LAK ΔSCF on r2SCAN geometries gives an In atom (neighbours O at 2.04, 2.14, 2.17 and 2.51 Å; H at 1.73 Å; nearest metal Ga at 3.22 Å; 1.73 Å from the defect) at an O vacancy holding two H (charge 0; as two H on metals; the missing O was bonded to 2 In and 1 Ga; nearest metals Ga at 1.7 Å, In at 2.2 Å, In at 2.2 Å, In at 3.6 Å and Ga at 3.7 Å) in a-InGaO (In:Ga = 1:1) (remark: not checked against measurements; a learned potential made the glass) a XPS chemical shift ΔEb of the In 3d level relative to its mean in the defect-free film of -0.05 eV.
rev-vdW-DF2 on r2SCAN+rVV10 geometries predicts that one Ar atom in MgSiO3 in the amorphous state (at one cell's bottleneck, in a ring of 3 Mg, 3 Si and 6 O atoms, centred 1.05 Å from the nearest atom of the undisturbed glass, closest contact Ar to Mg 2.29 Å) (remark: not checked against measurements; a learned potential made the glass; bonds of the glass change; a lower path may be missing) has a permeation barrier (highest point on the lowest-barrier path through the glass, relative to the free gas) of 4.23 eV and an energy barrier for diffusion along the easiest path through the glass (highest point minus lowest-energy site) of 3.92 eV.
PBEsol on HSE06 geometries gives Cl_O-Si_Al in α-alumina (R-3c, rhombohedral) (charge +1, spin 1/2, about C1 symmetry, nucleus: Si with 3 O at 1.68 to 1.73 Å and 1 Cl at 2.38 Å, part of the defect and with the most spin) (remark: this charge is never the stable one; the isotropic part lacks core polarization) an A_iso(²⁹Si) of -2151 MHz and a ²⁹Si anisotropic hyperfine parameter b (with A∥ = a + 2b) of -43.2 MHz.
DD-PBE0 on r2SCAN geometries predicts that an additional calcium atom in the amorphous Ga2O3 matrix (charge +2, mean over cells) (remark: not checked against measurements; a learned potential made the glass; a lower path may be missing) has a migration energy barrier to a distance of 10 Å, referenced to the lowest site of 3.36 eV.
B3LYP-D4/C-PCM gives the second transition state in the aqueous cleavage of the Si-O bond of SiF3-OGa(OH)2(H2O) (a cluster model of a silicate of Ga) by F⁻ (3 further explicit waters, etchant at 1 mol/L, associative path; at this point: H transfer) a distance between the central Si and the leaving O of 1.669 Å and a magnitude of the imaginary wavenumber of 552 cm⁻¹.
ωB97M-V//r2SCAN+rVV10 predicts that the reaction Ti(HCOO)3* + F* + HCOOH(g) → Ti(HCOO)4* + HF(g) at a top Ti atom (originally bonded to 4 O and 2 F) on anatase TiO2(101) covered with 10.3 F per nm² (1.16 nm² cell) (remark: not checked against measurements) has a ΔE of ligand uptake of 0.22 eV.
r2SCAN+rVV10 gives the reaction O-H* + SiCl4 → O-SiCl3* + HCl (first ligand exchange) on hydroxylated m-HfO2(-111) slab carrying 2.3 terminal OH, 2.3 bridging OH and 2.3 H2O per square nanometre (1.31 nm² cell) (remark: other bonds change too) a computed energy gap of the reacted thin slab including surface states once any gaseous product has left of 4.78 eV.
RPBE//r2SCAN+rVV10 predicts that the etch step (*Ge)2(*GeH)GeH + N2O(g) → (*Ge)2GeH-O-*GeH + N2(g) (N2O inserting O into the Ge-Ge dimer bond) on H-Ge(100) surface (2×1, 1 H on each dimer atom) (1.28 nm² cell) (remark: r2SCAN+rVV10 missed its lab check on barriers; a lower path may exist) has a barrier height ΔE‡ above the adsorbed pre-reaction complex of 1.74 eV, a TS energy relative to isolated reactants of 1.82 eV, a transition-state energy relative to the adsorbed products of 4.21 eV and an overall energy barrier (largest increase from any state to a subsequent one, including desorption) of 1.82 eV.
r2SCAN+rVV10 gives the reaction Ge-O + HBr → Ge-Br + H-O of one molecule with one Ge-O bond in GeO2 in the amorphous state (at one 1.75 Å bond picked for a low transition state, with the attacked Ge bonded to 4 O, and the leaving O to 2 Ge at an angle of 127° to the bond) (remark: a learned potential made the glass) a zero-point energy correction to the pre-reaction complex energy (relative to the free gas and the empty glass) of 0.04 eV and a ZPE(products) − ZPE(free reactant molecule) − ZPE(empty glass) of 0.15 eV.
PBEsol ΔSCF on r2SCAN+rVV10 geometries gives a surface Ga atom (bonded to 3 O, and to C of the adsorbate; 0.3 Å above the adsorbate-free surface's top heavy atom) beside reacted AlMe2(OiPr) (split into C4H10AlO (on Ga and O) and CH3 (on Ga)) on bare (010) β-Ga2O3 (coverage 0.73 per nm²) (remark: its lab check passed, but had no case like this; the surface is metastable, as it has a lower form; other products may be lower) a Ga 2p3/2 BE shift from the substrate signal of 0.04 eV.
DFT (PBEsol) gives (Y, F) co-substituted perovskite SrZrO3 (1 Y on Zr sites and 1 F on O sites per 8 formula units) (lowest arrangement found, stress-free, space group P1, pseudocubic axes a ≤ b ≤ c, single domain at 0 K and fixed strain) (remark: the same calculation in r2SCAN+rVV10 missed its lab check; the cell is polar, so this may be a frozen ferroelectric's response) an average total (electronic + ionic) dielectric constant of 34.6, a total (electronic + ionic) dielectric constant along a of 39.7, a b-axis static k value of 31.8 and a static relative permittivity along the c axis of 32.5.
r2SCAN+rVV10 gives NH2 adsorbed on the clean Ag(111) surface (coverage 0.87 per nm², intact) a Bader charge on the adsorbate (net, positive for electron loss) of -0.43 e, a work function change upon adsorption of -0.19 eV and an unsigned net spin moment of the adsorbate by Hirshfeld population analysis of 0.00 μB.
TASK on r2SCAN geometries predicts that CdTe (F-43m) with Cl on 3.12% of the Te sites (4.5×10²⁰ cm⁻³) (periodic array of neutral dopants, at the undoped r2SCAN+rVV10 lattice, no spin-orbit coupling) (remark: the same calculation in HSE06 missed its lab check) has a computed ΔEg on doping (host-like band edges) of -0.089 eV.
HSE06 on r2SCAN geometries predicts that an O atom (bonded to 3 Ga; 3.36 Å from the defect) at an O vacancy holding one H (charge -1; as H on metal; the missing O was bonded to 2 In and 2 Ga; nearest metals In at 1.6 Å, In at 2.1 Å, Ga at 2.2 Å, Ga at 2.3 Å and Zn at 3.4 Å) in amorphous multicomponent oxide with In, Ga and Zn cations in a mole ratio of 2:3:1 (remark: such values missed their lab check; a learned potential made the glass; metals trap two of the electrons, and in HSE06 such forms are almost never as stable as charge +1) has a ¹⁷O C_Q of 4.00 MHz.
LAK on r2SCAN geometries predicts that a Zn atom (bonded to 4 O; 3.27 Å from the defect) at an O vacancy with one H 2.2 Å away (charge -1; as H on metal; the missing O was bonded to 1 Ga and 2 Zn; the metals nearest to the vacant site are Zn at 1.6 Å, Ga at 1.7 Å, Zn at 1.7 Å, Zn at 2.7 Å and Zn at 3.3 Å) in amorphous InGaZnO4 (remark: such values missed their lab check; a learned potential made the glass; it may ionize in a larger cell; metals trap two of the electrons, and in HSE06 such forms are almost never as stable as charge +1; the sign means little, as η is near 1) has an electric quadrupole interaction constant C_Q(⁶⁷Zn) of 12.4 MHz.
DD-RSH-CAM gives Mg on Ga's site in GaAl7N8 (Cm) (an ordered alloy) (remark: this method missed its lab check) a trap level Et − Ev (+/0) of 0.47 eV and a trap depth Ec − Et (+/0) of 5.52 eV.
rev-vdW-DF2 gives the band of the C-C stretch of CH bonded to two C and Ru (the lower in wavenumber of 2 such; one mode per cell) at the reacting site after the step RuCp2 → Ru(C5H5)* + C5H5* on clean (110) surface of tantalum (1.2 nm² cell) (remark: such values missed their lab check in r2SCAN+rVV10; the product may have lower forms) a band position (harmonic approximation) of 1105 cm⁻¹.
r2SCAN+rVV10//rev-vdW-DF2 gives AlH(CH3) adsorbed on Al-terminated θ-CuAl2(001) precovered with 3.8 (Cp) per nm² (1.83 nm² cell) (remark: the same calculation in rev-vdW-DF2 missed its lab check on clean surfaces; the surface itself rearranges; an adsorbed state may be short-lived; the search may have missed a lower arrangement of the layer; the clean surface's cell may differ in width) a weakening of adsorption relative to the clean surface (positive if weaker) of 0.97 eV.
hybrid DFT (HSE06) predicts that an O vacancy with 2 La in place of 2 Hf beside it near the interface of orthorhombic HfO2(100) on amorphous SiO2 (0.3 Å into the orthorhombic HfO2 from interface 1) (remark: one site in one model; this method missed its lab check) has an isotropic HFCC (29Si) of the atom with the largest spin population, charge state -1 of -1429.8 MHz.
B2GP-PLYP-D3(BJ)//ωB97X-D3(BJ) gives the gas-phase dissociative electron attachment e⁻ + SbCl2(NEt2) → SbCl2⁻ + NEt2 (remark: not checked against measurements; a ground state's spin is unsure) a 0 K thermochemical threshold energy of 0.62 eV.
HSE06+rVV10 on r2SCAN+rVV10 geometries gives single In atom on suspended pristine single-layer 1H-WSe2, 2% biaxial tension applied (remark: the same calculation in r2SCAN+rVV10 missed its lab check) an adsorption energy at the most stable site, relative to the isolated atom (positive = bound) of 1.16 eV and a saddle-point energy for permeation relative to the free atom of 3.10 eV.
DFT (r2SCAN) gives a free-standing 0.49 nm thick (0001) film of ditantalum nitride (P-3m1, trigonal) (3 atomic layers, both faces Ta-terminated and cut 1.26 Å above the next N layer) a N(EF) of 0.497 states/(eV atom).
hybrid DFT (HSE06) predicts that the point defect Nb_Al in ordered AlSb0.125As0.875 (F-43m, cubic) (an ordered alloy, on the 16e site with 4 As neighbours at a mean 2.48 Å) has a nearest-neighbour Nb–As distance, charge state +1 of 2.54 Å, a Δr(Nb) from the lattice site, q = +1 of 0.05 Å, a nearest-neighbour Nb–As distance, charge state 0 of 2.57 Å and a Δr(Nb) from the lattice site, q = 0 of 0.02 Å.
DFT (r2SCAN) predicts that O trapped at a vacancy of Ti in Ti2CN (I41/amd) (O next to 5 Ti, host C displaced off the lattice sites, including the vacancy's formation, O taken from H2O with release of H2, removed Ti referred to the pure element) (remark: not checked against measurements) has a dissolution energy neglecting zero-point vibrations of 4.67 eV and a solution energy E_sol including zero-point energy of 4.44 eV.